Simulation summary

Ta2Ti2ZrN5 in R3m, #160 / DFT-r2SCAN / density of states within about 0.2 eV of the Fermi level: 0.410 states/eV per atom
Sr2FeNbO6 in P4/mmm, +4.5% biaxial strain in the (110) plane / DFT-r2SCAN / density of states within about 0.2 eV of the Fermi level: 0.153 states/eV per atom / spin polarisation near the Fermi level: -63.98 % / largest spin moment on one atom: 4.001 μB / energy relative to the unstrained cell: 42.66 meV/atom / mean in-plane stress, positive in tension: 11.33 GPa